Simulation summary

Si5C3 in P3m1, no. 156
functional: GGA-PBEsol
formation energy: 0.1 eV per atom

Co3IrAl3Ga in Pmmm
functional: PET-OMat-S (machine-learned potential)
S-wave velocity of the polycrystalline material: 3.202 km/s
Debye characteristic temperature from elastic data: 460.7 K

platinum(IV) selenide in R-3m, no. 166, substitutional rhodium on the platinum site (Rh_Pt), 1-in-8 replacement
functional: HSE06
calculated energy gap between occupied and unoccupied states: 0.000 eV

Cd6Pb2S3Se5 in Cm, no. 8, substitutional tellurium on the sulfur site (Te_S) (site 2 of 3), 1-in-6 replacement
functional: HSE06
calculated largest energy gap near the Fermi level: 0.963 eV
calculated energy gap between occupied and unoccupied states: 0.963 eV

GaScO3 in P63/mmc, no. 194
functional: GGA-PBEsol
volume: 12 Å^3/atom

Ga2V3, (100) thin film, ~10 Å thick, outermost Ga replaced by In
functional: PBEsol+DMFT
maximum long-time d-shell magnetic moment in the paramagnetic phase: 0.692 μB
maximum instantaneous local moment of a d shell: 2.158 μB
effective mass enhancement: 1.464

Ag2Li3Lu in C2/m, no. 12
functional: PET-OMAD-S (machine-learned potential)
formation energy: -0.1 eV per atom

Y6SbTe3S2 in C2/m, no. 12, neutral interstitial yttrium (Y_i), simulation box of 36 atoms
functional: HSE06
average DOS within approximately ±0.4 eV of the Fermi level: 0.372 states/eV per atom

Zn2Ni7Ca3 in C2/m, no. 12, substitutional copper on the zinc site (Cu_Zn), 1-in-6 replacement
functional: optPBE-vdW
remark: doubtful: it includes the strain energy of another functional's geometry
substitutional energy: 0.4 eV

NiAs-type IrSn in P63/mmc, Ca substituting for Sn, 4.17% Ca
functional: GGA-PBEsol
average DOS within approximately ±0.4 eV of the Fermi level: 0.469 states/eV per atom

Tl2LaNaI6 in R3, no. 146
functional: mBEEF
formation energy: -1.4 eV per atom

TiSn4Se10 in C2/m, sheet, 1 layer
functional: HSE06+D3
calculated lowest direct bandgap: 1.393 eV